First-principles data

Calculations on CaIrP [No. 109] with DFT-r2SCAN yield a wavelength (dip in reflectance) of 560 nm and a reflectance (dip in reflectance) of 44 %.
With DFT-r2SCAN, we obtain for Pm(CN2)Cl [P21/m] a nearest neighbours (C–N) of 1.21 Å, a nearest neighbours (Pm–N) of 2.49 Å and a nearest neighbours (Pm–Cl) of 2.95 Å.
Calculations on SrAgSbS3 [P21/m] with DFT-HSE06 yield a calculated band gap of 1.5 eV.
Calculations on Rb₂UOs₃O₁₂ [No. 5] with DFT-r2SCAN yield a magnetic moment of 0.0 μB per atom.
Calculations on YInGe [No. 63] with DFT-r2SCAN yield a permittivity at 633 nm (ε1) of -0.72 and a permittivity at 633 nm (ε2) of 29.
With r2SCAN+U, we obtain for BaV(PO4)2 [C2/m] a quadrupole coupling size (V) of 7.60 MHz, a highest NQR line (V) of 1.45 MHz, a field gradient Vzz (P) of -2.60 ×10²¹ V/m² and a field gradient's asymmetry (P) of 0.72.
With DFT-r2SCAN, we obtain for YZrSi [No. 129] a bulk modulus of 88 GPa.
Calculations on RbCoNpS₃ [No. 11] with r2SCAN+rVV10 yield a quadrupole coupling size (Co) of 30.6 MHz and a highest NQR line (Co) of 6.51 MHz.
Calculations on Zr₃C₂ [No. 164] with DFT-r2SCAN yield a states at the Fermi level of 0.38 per eV per atom.
Calculations on BiAs [No. 225] with r2SCAN+rVV10 yield an interband ε2 (0.5 eV) of 206, an interband ε2 (0.75 eV) of 486, an interband ε2 (1 eV) of 248, an interband ε2 (1.25 eV) of 91, an interband ε2 (1.5 eV) of 41 and an interband ε2 (2 eV) of 12.
With DFT-r2SCAN, we obtain for Zr₂IrGa₃ [No. 8] a reflectance (450 nm) of 50 %, a reflectance (550 nm) of 49 %, a reflectance (633 nm) of 53 % and a reflectance (650 nm) of 54 %.
With r2SCAN+U+rVV10, we obtain for Cs₃CoO₃ [No. 63] a magnetic moment of 0.0 μB per atom.
With r2SCAN+rVV10, we obtain for Ca₆AlSb₂ [No. 189] a field gradient Vzz (Al) of -2.55 ×10²¹ V/m², a field gradient's asymmetry (Al) of 0.00, a quadrupole coupling size (Al) of 9.05 MHz, a highest NQR line (Al) of 2.71 MHz, a field gradient Vzz (Sb) of 5.21 ×10²¹ V/m² and a field gradient's asymmetry (Sb) of 0.00.
Calculations on AmReH9 [P63/mmc] with r2SCAN shifted to the HSE06 gap yield a refractive index at long wavelengths of 2.44, an electronic permittivity of 5.97, a refractive index at 589 nm of 2.08, a birefringence at long wavelengths of 0.213, a birefringence at 589 nm of 0.718 and an onset of direct absorption at 1 per μm of 1.35 eV.
With r2SCAN+rVV10, we obtain for Y₃PTe₂ [No. 12] a formation energy of -1.7 eV per atom.
Calculations on rock-salt GdAs with r2SCAN+rVV10 yield a plasma frequency of 1.60 eV, a rms Fermi velocity of 5.49 ×10⁵ m/s and a resistivity times mean free path of 109 ×10⁻¹⁶ Ω m².
Calculations on MnSnS₃ [No. 62] with r2SCAN+rVV10 yield a states at the Fermi level of 0.19 per eV per atom.
Calculations on In₂Ta₂NbSe₆ [No. 155] with DFT-r2SCAN yield a resistivity times mean free path along worst axis of 495 ×10⁻¹⁶ Ω m².
Calculations on LaY₅As₆ [No. 12] with r2SCAN+rVV10 yield a volume of 25 Å³ per atom.
Calculations on Ca₂CuZn₇ [No. 115] with DFT-r2SCAN yield a mean Bader charge (Ca) of 1.40 e, a mean Bader charge (Cu) of -0.39 e and a mean Bader charge (Zn) of -0.34 e.
Calculations on CaPbMnSe₃ [No. 63] with r2SCAN+rVV10 yield a mean Bader basin volume (Ca) of 13.6 Å³, a mean Bader basin volume (Pb) of 25.9 Å³, a mean Bader basin volume (Mn) of 13.9 Å³ and a mean Bader basin volume (Se) of 34.1 Å³.
Calculations on C₅HN₉O₄ [No. 14] with r2SCAN+rVV10 yield an electrons per atom (filled shells, C 2p) of 2.2, a band centre from the valence band top (filled shells, C 2p) of -5.24 eV, an electrons per atom (filled shells, H 1s) of 0.4, a band centre from the valence band top (filled shells, H 1s) of -7.51 eV, an electrons per atom (filled shells, O 2p) of 4.3 and a band centre from the valence band top (filled shells, O 2p) of -3.48 eV.
With DFT-r2SCAN, we obtain for Rb₂Sr(CO₃)₂ [No. 166] a mean Bader basin volume (Rb) of 24.6 Å³, a mean Bader basin volume (Sr) of 17.2 Å³, a mean Bader basin volume (C) of 3.5 Å³ and a mean Bader basin volume (O) of 16.8 Å³.
Calculations on Ba₂Ac₂Te₅ [No. 64] with r2SCAN+rVV10 yield a formation energy of -2.0 eV per atom.